Calculated properties

Task: estimate the PBEsol at r2SCAN's lattice result for the (H_{i} + S_{C}) complex in 4H-silicon carbide (4H polytype, charge +1, Cs symmetry).
Answer: defect bond length d_H-Si (shortest) 1.528 Å

Q: What does HSE06 at r2SCAN's lattice give for Se on Si's site next to interstitial H in diamond cubic Si in Fd-3m (charge 0, C3v symmetry)?
A: The H-Si bond distance at the defect in the 64-site cell with one k-point is 1.525 Å.